Computed values

LAK on r2SCAN geometries predicts that an O atom (bonded to 1 In, 1 Ga and 1 Zn; 3.55 Å from the defect) at an O vacancy holding one H (charge +1; as H on metal; the missing O was bonded to 1 Ga and 2 Zn; nearest metals Zn at 1.9 Å, Ga at 1.9 Å, Zn at 2.3 Å, Zn at 3.5 Å and In at 3.6 Å) in amorphous InGaZnO_x (In/Ga/Zn molar ratio 1/1/4) (remark: such values missed their lab check; a learned potential made the glass) has an electric quadrupole coupling constant C_Q of the O-17 nucleus of 4.61 MHz.